GGA-PBE run on tetragonal SiO2 (space group No. 141) finished: relative energy vs. the C2 polymorph = 208.2 meV/atom